Calculated properties

[DD-r2SCAN] 4H-SiC (space group P63mc), Ti on Si's site next to a vacancy of C, on the hexagonal site of C and the quasi-cubic site of Si, net spin 1 μB at charge +1 and 0 μB at charge 0 (remark: the spin is unsure): transition level ε(+1/0) measured from the VBM = 1.53 eV, donor ionization energy (+1/0) = 1.97 eV
[PBEsol ΔSCF on r2SCAN+rVV10 geometries] clean Si-Co-Si trilayer-terminated CoSi₂(111), O atom (bonded to H and C, and to Si of the surface) of intact adsorbed MeOH, coverage 0.91 per nm² (remark: not checked against measurements): core-level O 1s binding-energy shift (relative to O bonded to H and C in gaseous MeOH, after adding the adsorbate-free surface's work function) = 0.22 eV
[rev-vdW-DF2//r2SCAN+rVV10] otherwise saturated H/Si(001)-(2×1) surface, reaction F* + H* → HF(g) (recombinative desorption) at the two atoms of one dimer (Si-F and Si-H), 2.36 nm² cell (remark: r2SCAN+rVV10 missed its lab check on barriers; the saddle may be that of another motion): barrier height ΔE‡ = 2.67 eV, reverse activation barrier Ea,r with respect to the adsorbed products = 0.00 eV, overall activation energy (maximum energy increase from any state to any later state, including desorption) = 2.95 eV
[r2SCAN] monoclinic HfO₂ (space group P2₁/c, #14), barium at the hafnium position, net spin 0 μB at charge 0 and 1 μB at charge -1 (remark: one charge is never the lowest (negative U); the host also self-traps holes; such energies were too low in their lab check): E_opt (vertical), hole photoionization to the valence band from charge 0 = 4.39 eV
[r2SCAN] O vacancy decorated with 2 H atoms near the amorphous Al₂O₃/amorphous SiO₂ interface, 0.6 Å into the amorphous Al2O3 from interface 1 (remark: one site in one model; not checked against measurements): passivation reaction energy referenced to H₂ molecules, with the Fermi level at mid-gap of amorphous Al₂O₃ (negative = exothermic) = -0.46 eV
[HISS] sinoite (Si₂N₂O), vacancy on the silicon sublattice, net spin 1 μB at charge -3 and 0 μB at charge -4 (remark: an unsure charge correction; such values missed their lab check): PL FWHM (0 K, electron capture, initial charge -3) = 0.66 eV, PL band width W(0 K) for hole capture by the -4 state = 0.60 eV
[r2SCAN] amorphous In-Ga-Zn-O (In:Ga:Zn = 4:1:1), O atom (neighbours In at 2.07 Å (which has 5 O), In at 2.08 Å (5 O), In at 2.14 Å (6 O); 2.42 Å from the defect) at an O vacancy (charge +1; the missing O was bonded to 3 In and 1 Zn; nearest metals In at 2.0 Å, In at 2.3 Å, Zn at 2.4 Å, In at 2.4 Å and Zn at 3.2 Å) (remark: a learned potential made the glass; it may ionize in a larger cell; this form is never the stable one in HSE06): spin-up minus spin-down s-electron count in the atomic PAW sphere = 0.005 electrons, atomic p spin population (PAW sphere) = 0.036 electrons
[r2SCAN+rVV10//rev-vdW-DF2] the reaction SiI2CH3* → SiICH3* + I* on Si-terminated hexagonal MoSi2(10-11) (remark: the same calculation in rev-vdW-DF2 missed its lab check; the surface itself rearranges): ETS − EIS, with the adsorbed reactant as initial state = 0.17 eV